First-principles data

Q: What does RPBE + dilute-defect thermodynamics give for Al<sub>6</sub>Re (Cmcm) (0.2 atomic percent excess aluminum) (remark: the same calculation in r2SCAN missed its lab check on diffusion in compounds; a lower path may exist; may not be converged with the cell's size)?
A: The effective activation energy at 300 °C of diffusion by the Re vacancy, formation plus migration (along b) is 4.00 eV.